First-principles data

compound & system & functional & remark & piezoelectric coefficient e$_{33}$ [C/m2] & piezoelectric coefficient e$_{31}$ [C/m2] & piezoelectric coefficient e$_{15}$ [C/m2] & piezoelectric modulus e$_{31}$,f of a laterally clamped film [C/m2] \\
\hline
wurtzite GaN with Sc on 41.7% of the cation sites & (0001) film at +1% biaxial strain, one quasi-random Ga28Sc20N48 cell, single domain & r2SCAN+rVV10 & not checked against measurements & 2.43 & -0.55 & -0.18 & -2.31 \\